First-principles data

BiB3S6 (P63/m, No. 176) | HSE06+D3 | formation enthalpy: -0.4 eV/atom
LiNiCo3O8 (R-3m, No. 166) | r²SCAN | formation enthalpy: -1.2 eV/atom